Computed values

Crystal & Symmetry & System & Method & Remark & Result \\
\hline
hexagonal Ru & P63/mmc & Cu-Cl complex (substitutional Cu and off-center substitutional Cl on two Ru sites), supercell with 96 lattice sites & r2SCAN & this method missed its lab check on indium's pairs in Cu and Ag; may include binding to the vacancy beside Cl & binding energy E_b in the most energetically favorable arrangement identified (positive values indicate attraction) 0.395 eV \\
Mo & Im-3m & Ru-O pair (Ru on Mo's site and interstitial O), 108-site supercell, 4.84 Å apart, sharing 1 host neighbour, O beside 6 Mo & r2SCAN & not checked against measurements; the interaction reaches far, so further shells and periodic images may matter & E_b (positive if bound) 0.248 eV \\